First-principles data

| Formula | Case | Theory | Remark | ¹¹⁵In isotropic hyperfine constant [MHz] | b(¹¹⁵In) (A∥ = a + 2b) [MHz] |
|---|---|---|---|---|---|
| bixbyite indium sesquioxide | Bi dopant on an In site (Bi_In), charge +1, spin 1/2, on the In site with 6 O at a mean 2.19 Å, about C2 symmetry, nucleus: In with 6 O at 2.11 to 2.26 Å, 3.44 Å from the atom with the most spin, mean of 2 alike | HSE06 | the isotropic part lacks core polarization | -15.0 | -0.39 |